{"compound": "Au1 Ga1 Mg1", "space_group": "P6̄2m", "method": "r2SCAN", "calculated band gap with spin-orbit coupling [eV]": 0.00}